r2SCAN predicts that trigonal Cs₂GeF₆ [P3̄m1, #164] has a D_calc of 4.61 g/cm³, a formation energy ΔEcp relative to the most competing phases of 6 meV/atom and an E_coh of 4.18 eV/atom. In the lab, Cs2GeF6 (Fm-3m) shows a density of 4.1 g/cm³ (298 K).
HSE06+D3 gives half-Heusler ZrRhSb an average volume per atom of 19.7 A^3/atom.